Calculated properties

silicon ditelluride (SiTe2) [#142], no spin; r2SCAN+rVV10; calculated Eg^dir 1.20 eV
Mg7Zn10As2Te14 [#42]; DFT-r2SCAN; magnetic moment 0.0 Bohr magnetons per atom